Calculated properties

1. the reaction O2* → 2 O* on Rh(111) precovered with 1.9 (EtCp) per nm², 1.57 nm² cell: rev-vdW-DF2 O–O distance at the transition state (breaking bond) 1.65 angstrom, modulus of the imaginary harmonic frequency of the transition structure on a rigid slab 398 cm⁻¹, total net Bader charge of the adsorbed species in the TS geometry -0.99 e, E$_{ZPE}$(TS) − E$_{ZPE}$(IS) -0.03 eV